Calculated properties

| crystal | symmetry | system | functional | remark | energy relative to bcc [meV/atom] |
|---|---|---|---|---|---|
| Fe | Fm-3m | - | DFT-LDA | doubtful | -94.80 |
| cubic tantalum metal | Fm-3m | - | ADP (force field) | - | 124.3 |
| Zr | Ibam | - | DFT-LDA | doubtful: it includes the strain energy of another functional's geometry | -45.85 |
| hexagonal close-packed nickel | - | - | LAK | doubtful: it includes the strain energy of another functional's geometry | -78.84 |
| In | Fm-3m | - | SevenNet-l3i5 (machine-learned potential) | - | -8.71 |
| fcc niobium metal | - | - | GFN1-xTB (tight binding) | - | 158.3 |
| β-cobalt | - | initial structure: fcc | r²SCAN | doubtful: it includes the strain energy of another functional's geometry | 5.91 |
| cubic barium metal | Fm-3m | - | PET-OMat-S (machine-learned potential) | - | 11.27 |
| 4H-elemental silver | - | - | PET-OMAD-S (machine-learned potential) | - | -30.72 |
| face-centered cubic molybdenum | - | - | PET-OMat-S (machine-learned potential) | - | 402.4 |
| hexagonal ytterbium | P6_3/mmc | - | PET-OMat-S (machine-learned potential) | - | -127.9 |
| α-titanium | P6_3/mmc | - | GFN1-xTB (tight binding) | - | -135.5 |